DFT results

We ran PBEsol on SnGe5N8 in Pm and found that its low-frequency dielectric constant is 12.

We ran LAK on a monoclinic Ge2Sb2Te5(010) slab in Cm (6.0 Å thin film) and found that its ionization potential (IP) is 4.2 eV.

We ran r²SCAN on a tetragonal ZnSnSb2(110) slab in I-42d (8.9 Å thin film) and found that its average distance from each atom to its closest neighbor is 2.681 Å, its z_max − z_min of the slab's atomic positions is 7.292 Å and its min. internuclear distance is 2.612 Å.

We ran LDA on rhombohedral Cd2HfGeO6 in R3 (remark: doubtful: it includes the strain energy of another functional's geometry) and found that its formation energy per atom is -2.4 eV per atom.